First-principles data

crystal; symmetry; system; functional; calculated E_g^opt [eV]; lab value
Cs2CdGe3Se8; P212121; on the r2SCAN+rVV10 structure; G0W0 and the Bethe-Salpeter equation, for the lowest exciton, which may be dark or indirect; 2.61; band gap 2.49 eV (orthorhombic)